First-principles data

[transition-state theory on HSE06-D3(BJ)//r²SCAN+rVV10] amorphous SiO2 with 4.1 OH/nm², reaction AlH3(NMe3) → AlH3* + NMe3 (AlH3(NMe3) = trihydrido(trimethylamine)aluminium) at a full inhibitor layer of (dimethylamino)trimethylsilane (bound by SiMe3(NMe2) + H* → SiC3H9* + C2H7N; 2.8 per nm²), 1.45 nm² supercell, gas pressure 10 Pa (remark: not checked against measurements; from a constrained structure, not a true saddle; one patch of a glass that a learned potential made; the products lie above the transition state; the slab has a lower form; with estimated vibrations): Arrhenius activation energy of the reaction from the adsorbed state at 250 °C = 0.55 eV, log10 of the first-order rate constant for reaction of the adsorbed species, in s⁻¹, at 250 °C = 7.5, log10 of the reaction probability at 250 °C = -6.1
[transition-state theory on optB88-vdW//r²SCAN+rVV10] clean (100) surface of TiN, reaction [C2H5S]* + Ru(tmm)(CO)3 → [C2H5S]Ru(tmm)(CO)2* + CO (Ru(tmm)(CO)3 = tricarbonyl(trimethylenemethane)ruthenium) at a full inhibitor layer of diethyl disulfide (bound by Et2S2 → 2 C2H5S*; 2.8 per nm²), 1.78 nm² supercell, gas pressure 10 Pa (remark: not checked against measurements; a higher saddle may lie on the way; from a constrained structure, not a true saddle; its electronic state is in doubt; with estimated vibrations): Arrhenius activation energy of the reaction from the adsorbed state at 250 °C = 2.50 eV, log10 of the first-order rate constant for reaction of the adsorbed species, in s⁻¹, at 250 °C = -12.8
[transition-state theory on r²SCAN+rVV10] amorphous HfO2 with 6.7 OH/nm², reaction Hf(NMe2)4 → HfC8H24N4(H)* (in which the surface's O-H bond parts, with what it took from the surface in brackets; Hf(NMe2)4 = tetrakis(dimethylamido)hafnium) at a full inhibitor layer of CF3C2H4SH (bound by CF3C2H4SH + OH* → C3H4SF3* + H2O; 3.3 per nm²), 1.19 nm² supercell, gas pressure 10 Pa (remark: not checked against measurements; from a constrained structure, not a true saddle; one patch of a glass that a learned potential made; with estimated vibrations): Arrhenius activation energy of the reaction from the adsorbed state at 250 °C = 0.16 eV, log₁₀ of the Arrhenius prefactor for the surface reaction starting from the adsorbed state, in s⁻¹, at 250 °C = 9.9, log10 of the first-order rate constant for reaction of the adsorbed species, in s⁻¹, at 250 °C = 8.3, lg(k_rev/s⁻¹), T = 250 °C = 7.9, log10 of the one-way (forward) rate per site in s⁻¹ at 250 °C, with no reverse reaction = 0.0
[transition-state theory on optB88-vdW//r²SCAN+rVV10] (2×1) oxygen-covered W(110) surface (½ ML in threefold sites), reaction MoOCl4 → MoOCl3* + Cl*, 1.13 nm² supercell, gas pressure 10 Pa (remark: r2SCAN+rVV10 missed its lab check on sticking probabilities; a structure isn't fully relaxed; includes a rearrangement of the surface; with estimated vibrations): Arrhenius activation energy of the reaction from the adsorbed state at 250 °C = 0.06 eV, log10 of the first-order rate constant for reaction of the adsorbed species, in s⁻¹, at 250 °C = 12.5
[transition-state theory on HSE06-D3(BJ)//r²SCAN+rVV10] monoclinic ZrO2(-111), hydroxylated (4.5 bridging OH per nm²), reaction O-H* + HfCp2Cl2 → O-Hf(C5H5)Cl2* + CpH (HfCp2Cl2 = dichlorobis(cyclopentadienyl)hafnium), 1.33 nm² supercell, gas pressure 10 Pa (remark: r2SCAN+rVV10 missed its lab check on sticking probabilities; a higher saddle may lie on the way; a lower path may exist; includes a rearrangement of the surface; other bonds change too): Arrhenius activation energy of the reaction from the adsorbed state at 250 °C = 0.97 eV, log10 of the first-order rate constant for reaction of the adsorbed species, in s⁻¹, at 250 °C = 4.3
[transition-state theory on rev-vdW-DF2//r²SCAN+rVV10] amorphous MoO3 with 4.1 OH per nm² (a model of molybdenum's native oxide), reaction [C2H5O]* + MoO2Cl2 → Cl* + [C2H5O]MoO2Cl at a full inhibitor layer of ethanol (bound by EtOH + OH* → C2H5O* + H2O; 3.4 per nm²), less one molecule per cell,, 1.46 nm² cell, gas at 10 Pa (remark: not checked against measurements; from a constrained structure, not a true saddle; one patch of a glass that a learned potential made; the constraint may raise the top; the products lie above the transition state; with estimated vibrations): Arrhenius activation energy of the reaction from the adsorbed state at 400 °C = 0.62 eV, log10 of the first-order rate constant for reaction of the adsorbed species, in s⁻¹, at 400 °C = 8.6, log10 of the reaction probability at 400 °C = -4.6
[transition-state theory on rev-vdW-DF2//r²SCAN+rVV10] bare Ru(0001), reaction Ru(acac)3 → C15H20O6Ru* + H* (by C-H scission; Ru(acac)3 = tris(acetylacetonato)ruthenium) at a full inhibitor layer of (dimethylamino)trimethylsilane (bound by SiMe3(NMe2) → SiC5H14N* + ½ H2; 1.9 per nm²), 1.57 nm² cell, gas at 10 Pa (remark: not checked against measurements; an unconfirmed saddle; the inhibitors move aside, over an unknown barrier; with estimated vibrations): Arrhenius activation energy of the reaction from the adsorbed state at 250 °C = 0.82 eV, log10 of the first-order rate constant for reaction of the adsorbed species, in s⁻¹, at 250 °C = 1.2, lg(k_rev/s⁻¹), T = 250 °C = 5.4, log10 of the reaction probability at 250 °C = -11.4
[transition-state theory on rev-vdW-DF2//r²SCAN+rVV10] wurtzite ZnO(0001) surface hydroxylated with 5.6 OH/nm² at bridging sites, reaction [C6H6N]* + MoO2Cl2 → Cl* + [C6H6N]MoO2Cl at a full inhibitor layer of aniline (bound by aniline + OH* → C6H6N* + H2O; 4.9 per nm²), less one molecule per cell,, 1.44 nm² supercell, gas pressure 10 Pa (remark: not checked against measurements; an unconfirmed saddle; the polar slab has an unscreened field; with estimated vibrations): Arrhenius activation energy of the reaction from the adsorbed state at 400 °C = 0.13 eV, log10 of the first-order rate constant for reaction of the adsorbed species, in s⁻¹, at 400 °C = 12.2, lg(k_rev/s⁻¹), T = 400 °C = 12.4, log10 of the reaction probability at 400 °C = -4.8
[transition-state theory on HSE06-D3(BJ)//r²SCAN+rVV10] amorphous Al2O3 with 7.2 OH per nm², reaction [C8H19O3P]* + Mo(CO)6 → [C8H19O3P]Mo(CO)5* + CO at a full inhibitor layer of octylphosphonic acid (bound by OctPO3H2 → OctPO3H2*; 4.5 per nm²), 1.11 nm² cell, gas at 10 Pa (remark: not checked against measurements; from a constrained structure, not a true saddle; one patch of a glass that a learned potential made; the reference layer relaxed to a lower form; the slab has a lower form; with estimated vibrations): Arrhenius activation energy of the reaction from the adsorbed state at 250 °C = 5.63 eV, log10 of the first-order rate constant for reaction of the adsorbed species, in s⁻¹, at 250 °C = -41.9, log10 of the reaction probability at 250 °C = -54.3
[transition-state theory on rev-vdW-DF2//r²SCAN+rVV10] clean Cu(111) surface, reaction [C2H4S2]H* + HfCl4 → [C2H4S2]HfCl3* + HCl at a full inhibitor layer of 1,2-ethanedithiol (bound by ethanedithiol → C2H5S2* + ½ H2; 6.1 per nm²), 1.48 nm² supercell, gas pressure 10 Pa (remark: not checked against measurements; an unconfirmed saddle; with estimated vibrations): Arrhenius activation energy of the reaction from the adsorbed state at 250 °C = 0.86 eV, log10 of the first-order rate constant for reaction of the adsorbed species, in s⁻¹, at 250 °C = 4.9, lg(k_rev/s⁻¹), T = 250 °C = 10.5, log10 of the reaction probability at 250 °C = -6.4
[transition-state theory on r²SCAN+rVV10] rutile SnO2(110) bearing 4.7 on-top (terminal) OH and 4.7 bridging OH per square nanometre, reaction O-H* + MoF6 → O-MoF5* + HF, 1.29 nm² supercell, gas pressure 10 Pa (remark: this method missed its lab check on sticking probabilities; a lower path may exist; a proton moves first, over the path's highest saddle; includes a surface proton's move; other bonds change too; sensitive to the slab's thickness): Arrhenius activation energy of the reaction from the adsorbed state at 250 °C = 0.38 eV, log₁₀ of the Arrhenius prefactor for the surface reaction starting from the adsorbed state, in s⁻¹, at 250 °C = 13.5, log10 of the first-order rate constant for reaction of the adsorbed species, in s⁻¹, at 250 °C = 9.8
[transition-state theory on r²SCAN+rVV10] bare Co(0001), reaction Hf(OiPr)4 → C12H27HfO4* + H* (by C-H scission; Hf(OiPr)4 = tetraisopropoxohafnium), 1.47 nm² cell, gas at 10 Pa (remark: this method missed its lab check on sticking probabilities; with estimated vibrations): Arrhenius activation energy of the reaction from the adsorbed state at 250 °C = 0.82 eV, log₁₀ of the Arrhenius prefactor for the surface reaction starting from the adsorbed state, in s⁻¹, at 250 °C = 13.3, log10 of the first-order rate constant for reaction of the adsorbed species, in s⁻¹, at 250 °C = 5.4, lg(k_rev/s⁻¹), T = 250 °C = 7.9, log10 of the reaction probability at 250 °C = 0.0
[transition-state theory on ωB97M-V//r²SCAN+rVV10] amorphous Si3N4 with 4.3 NH2 and 4.3 NH per 100 Å² of surface, reaction C11H19O2* + H2O → Hthd + OH* at a full inhibitor layer of 2,2,6,6-tetramethyl-3,5-heptanedione (enol) (bound by Hthd + NH2* → C11H19O2* + NH3; 1.7 per nm²), 1.16 nm² supercell, gas pressure 10 Pa (remark: r2SCAN+rVV10 missed its lab check on layers' densities and losses; crowded by its periodic images; its edge-sharing tetrahedra may be unusually reactive; one patch of a glass that a learned potential made; the slab has a lower form): Arrhenius activation energy of the reaction from the adsorbed state at 250 °C = 1.01 eV, log10 of the first-order rate constant for reaction of the adsorbed species, in s⁻¹, at 250 °C = 1.1
[transition-state theory on r²SCAN+rVV10] amorphous TiO2 carrying chemisorbed O-Ru(C6H6)(chd·H)* (from Ru(C6H6)(chd) + O-H*, H added to chd), 4.1 OH per nm², reaction Ru(C6H6)(chd·H)* + H2 → RuH(C6H6)* + chd·H2, 1.46 nm² supercell, gas pressure 10 Pa (remark: not checked against measurements; a lower path may exist; one patch of a glass that a learned potential made): Arrhenius activation energy of the reaction from the adsorbed state at 250 °C = 1.08 eV, log₁₀ of the Arrhenius prefactor for the surface reaction starting from the adsorbed state, in s⁻¹, at 250 °C = 13.0, log10 of the first-order rate constant for reaction of the adsorbed species, in s⁻¹, at 250 °C = 2.6, lg(k_rev/s⁻¹), T = 250 °C = 9.2, log10 of the reaction probability at 250 °C = -10.3
[transition-state theory on HSE06-D3(BJ)//r²SCAN+rVV10] wurtzite-type CoO(0001) surface with a bridging OH coverage of 5.7 nm⁻² (model of the native oxide of Co), reaction Ru(tmm)(CO)3 → C7H5O3Ru* + H* (by C-H scission, and then H2O leaves to the gas; Ru(tmm)(CO)3 = tricarbonyl(trimethylenemethane)ruthenium) at a full inhibitor layer of (dimethylamino)trimethylsilane (bound by SiMe3(NMe2) + H* → SiC3H9* + C2H7N; 2.8 per nm²), 1.40 nm² supercell, gas pressure 10 Pa (remark: not checked against measurements; an unconfirmed saddle; with estimated vibrations): Arrhenius activation energy of the reaction from the adsorbed state at 250 °C = 2.97 eV, log10 of the first-order rate constant for reaction of the adsorbed species, in s⁻¹, at 250 °C = -15.7, lg(k_rev/s⁻¹), T = 250 °C = 10.6, log10 of the reaction probability at 250 °C = -34.9